{"compound": "monoclinic V-Mo compound V2Mo5", "space_group": "C2/m", "method": "DFT (r2SCAN)", "energy below which phonons contribute half of the electrical resistivity at 77 K [meV]": 24}
{"compound": "hexagonal La-Pd-Au compound LaPdAu4", "space_group": "P-6m2", "method": "PBEsol with spin–orbit coupling", "energy below which phonons contribute half of the electrical resistivity at 77 K [meV]": 6.2}
{"compound": "Hf3Te2", "space_group": "I4/mmm", "method": "DFT (r2SCAN)", "energy below which phonons contribute half of the electrical resistivity at 77 K [meV]": 6.7}
{"compound": "rock-salt scandium arsenide", "method": "DFT (r2SCAN)", "energy below which phonons contribute half of the electrical resistivity at 77 K [meV]": 27}
{"compound": "hexagonal Tl-Bi compound TlBi2", "space_group": "P6/mmm", "method": "PBEsol with spin–orbit coupling", "energy below which phonons contribute half of the electrical resistivity at 77 K [meV]": 4.2}
{"compound": "tetragonal W-Mo compound W3Mo", "space_group": "P4/mmm", "method": "PBEsol with spin–orbit coupling", "energy below which phonons contribute half of the electrical resistivity at 77 K [meV]": 20}
{"compound": "padmaite (BiPdSe)", "method": "PBEsol with spin–orbit coupling", "energy below which phonons contribute half of the electrical resistivity at 77 K [meV]": 8.7}
{"compound": "tetragonal BaMg2Si2 (barium magnesium silicide)", "space_group": "I4/mmm", "method": "DFT (r2SCAN)", "energy below which phonons contribute half of the electrical resistivity at 77 K [meV]": 17}
{"compound": "orthorhombic Ca-Pt-Zn compound Ca4PtZn3", "space_group": "Pmm2", "method": "DFT (r2SCAN)", "energy below which phonons contribute half of the electrical resistivity at 77 K [meV]": 9.7}
{"compound": "hexagonal Ho-Ni-Al compound HoNiAl", "space_group": "P-62m", "method": "DFT (r2SCAN)", "energy below which phonons contribute half of the electrical resistivity at 77 K [meV]": 11}
{"compound": "Sc3As2Te", "space_group": "I4/mmm", "method": "PBEsol with spin–orbit coupling", "energy below which phonons contribute half of the electrical resistivity at 77 K [meV]": 16}
{"compound": "ε-Fe2N-type ditungsten carbide", "method": "DFT (r2SCAN)", "energy below which phonons contribute half of the electrical resistivity at 77 K [meV]": 12}
{"compound": "DyRhIn5", "space_group": "P4/mmm", "method": "DFT (r2SCAN)", "energy below which phonons contribute half of the electrical resistivity at 77 K [meV]": 11}
{"compound": "orthorhombic Ca-Sn compound CaSn", "space_group": "Cmcm", "method": "DFT (r2SCAN)", "energy below which phonons contribute half of the electrical resistivity at 77 K [meV]": 9.7}
{"compound": "cubic CaIn5O8 (calcium indium oxide)", "space_group": "F-43m", "method": "DFT (r2SCAN)", "energy below which phonons contribute half of the electrical resistivity at 77 K [meV]": 14}
{"compound": "hexagonal WNiP2 (tungsten nickel phosphide)", "space_group": "P6_3/mmc", "method": "DFT (r2SCAN)", "energy below which phonons contribute half of the electrical resistivity at 77 K [meV]": 13}